Q: What does r2SCAN give for the (111) surface of KCu2S3 [Cmcm]?
A: The surface energy per unit area is 0.33 J/m2.

Q: What does r2SCAN give for L12 Co3Ti [Pm-3m, cubic]?
A: The formation energy per atom is -0.16 eV/atom.

Task: estimate the HSE06 result for Cu3Nb2O8 [P-1].
Answer: net magnetization 0.00 μB/atom

Q: What does r2SCAN give for sodium mercury antimonide (NaHgSb) [P6_3mc, hexagonal]?
A: The net magnetization is 0.00 μB/atom.

Q: What does r2SCAN+rVV10 give for scheelite-type CaMoO4 [I41/a]?
A: The mass per unit volume is 4.34 g/cc and the E_coh per atom is 6.06 eV/atom.
Experiment gives CaMoO4 (I41/a) a density of 4.35 g/cm³ (tetragonal, 298 K).

Q: What does r2SCAN give for yttrium iron silicide (YFe2Si2) [I4/mmm, tetragonal]?
A: The formation energy per atom is -0.58 eV/atom.

Task: estimate the r2SCAN result for barium ruthenium oxide (Ba5Ru2O10) [P6_3/mmc, hexagonal].
Answer: formation energy per atom -2.35 eV/atom

Task: estimate the r2SCAN+rVV10 result for thallium lanthanum selenide (TlLaSe2) [R-3m, rhombohedral].
Answer: mass per unit volume 6.57 g/cc, energy above the convex hull of competing phases -4 meV atom⁻¹ and E_coh per atom 4.64 eV/atom

Task: estimate the r2SCAN result for La5Cu19P12 [P-62m].
Answer: mass per unit volume 6.79 g/cc, energy above the convex hull of competing phases 9 meV atom⁻¹, E_coh per atom 4.34 eV/atom and D(EF) 0.25 per eV per atom

Q: What does HSE06 fit to orders, Monte Carlo give for MnO8P2W [P2_1/m, monoclinic] (transition: Néel)?
A: The T_N (HSE06, fit to magnetic configurations) is 33 K.

Task: estimate the r2SCAN result for magnesium titanium nitride (MgTi4N5) [C2/m, monoclinic].
Answer: atomic volume 9.5 Å3/atom

Q: What does PBEsol give for scandium aluminum oxide (Sc3AlO6) [R-3, rhombohedral]?
A: The mass per unit volume is 3.93 g/cc and the energy above the convex hull of competing phases is -3 meV atom⁻¹.